Simulation summary

Calculations on CaAuNiGe2 (space group I-4m2) with SG4 yield a density of electronic states g(E) within roughly 0.2 eV on either side of the Fermi level of 0.548 states/eV per atom.

With DFT-HSE06, we obtain for orthorhombic Mg2Sn4S5Se (space group #25) (at the lattice parameters of Mg2Pb4S5Se) a mean nearest-neighbour distance of 2.723 Å and a mean Sn-site bond distance (CN = 6) of 2.965 Å.

With DFT (LDA), we obtain for hexagonal CaMgGe (calcium magnesium germanide) (space group #194) a ΔHf of -0.5 eV/atom.

With DFT-r2SCAN, we obtain for RbCuS (space group Cmcm) a ΔHf of -0.9 eV/atom.

Calculations on hexagonal LaHf3 intermetallic (space group #187) with DFT-HSE06 yield a ΔHf of 0.2 eV/atom.

With DFT (LDA), we obtain for tetragonal HfTiAl2 intermetallic (space group #123) a ΔHf of -0.4 eV/atom.

With AM05, we obtain for orthorhombic PdPtSi2 (palladium platinum silicide) (space group #26) a ΔHf of -0.7 eV/atom.

Calculations on tetragonal BaRh2GeP (space group #107) with r2SCAN+rVV10 yield a volume of 21 Å^3/atom.

In the lab, Ba3CaTa2O9 (P-3m1) shows a static permittivity of 30 (perovskite, ceramic, microwave, 7 GHz). With DFT-r2SCAN, we obtain for trigonal Ba3CaTa2O9 (barium calcium tantalum oxide) (space group #164) a static relative permittivity of 45.

With PET-OMAD-S (machine-learned potential), we obtain for stannite-type Cu2CdSnSe4 (remark: without LO-TO splitting) a maximum zone-center phonon frequency (no LO-TO splitting) of 222 1/cm.

With DFT-r2SCAN, we obtain for coesite (SiO2) (space group C2/c) (+2.4% biaxial strain in the (100) plane, other dimensions held) an energy relative to the unstrained structure of 10.21 meV atom⁻¹ and an average in-plane stress (tensile positive) of 5.892 GPa.

With PET-OMat-S (machine-learned potential), we obtain for tetragonal CaVPt2Sn intermetallic (space group #119) a lowest q = 0 optical phonon frequency ν_opt (minus sign if imaginary) of 73.48 1/cm.

Calculations on NaPbCl3 (space group Pm) with SevenNet-0 (machine-learned potential) yield a G_VRH of 3.33 GPa, a modulus of elasticity (Hill average) of 9.34 GPa, an isotropic Poisson ratio (VRH) of 0.403, a vL (polycrystal) of 2.531 km/s, a shear sound speed (polycrystalline) of 1.021 km/s and a θD^el of 105.2 K.

With DFT-r2SCAN, we obtain for ScSnTe (space group P4/nmm) an a-axis lattice constant of 4.091 Å, a unit-cell parameter c of 9.063 Å, a calculated density of 6.377 g/cm3, a mean nearest-neighbour distance of 2.981 Å, a minimum distance from Sc to its nearest neighbors of 3.025 Å and a longest Sc–neighbour distance in the first coordination sphere of 3.255 Å.

As measured, SiC (phase not stated) has a static permittivity of 9.72 (300 K). With DFT-r2SCAN, we obtain for 10H-SiC (space group #156) a static relative permittivity of 10.

Calculations on Tl2PbICl3 (space group Cm) with DFT-PBEsol yield a mean interatomic distance between iodine and its 4 nearest neighbouring atoms of 3.378 Å and a mean interatomic distance between chlorine and its 4 nearest neighbouring atoms of 3.044 Å.

With DFT-PBEsol, we obtain for orthorhombic LaNiGe3 (lanthanum nickel germanide) (space group #42) a volume of 18 Å^3/atom.

With DFT-HSE06, we obtain for spinel ZnGa2O4 (space group Fd-3m) (at 3 GPa) a computed Eg^dir of 4.671 eV.

With DFT-HSE06, we obtain for hexagonal TiNbAl intermetallic (space group #194) (+1.2% shear, axes [11-20] and [1-100]) a lowest q = 0 optical phonon frequency ν_opt (minus sign if imaginary) of 127.3 1/cm.

Calculations on LaBi2O4Br (space group P4/mmm) (+0.8% uniaxial strain along [100]) with DFT-r2SCAN yield a static relative permittivity of 34.

With DFT-PBEsol, we obtain for TiTa2Mo (space group P4/mmm) a resistivity ρ at 300 K of 29 μΩ cm.

With PBEsol+SOC, we obtain for hexagonal VFeBi intermetallic (space group #194) (remark: doubtful) a total magnetic moment per atom of 0.5 Bohr magnetons per atom.

Calculations on monoclinic Zr2TiSSe5 (space group #8) with rVV10 yield a ΔHf of -1.3 eV/atom.

Calculations on tetragonal Sr2SeH2 (space group #139) with DFT-r2SCAN yield a volume of 20 Å^3/atom.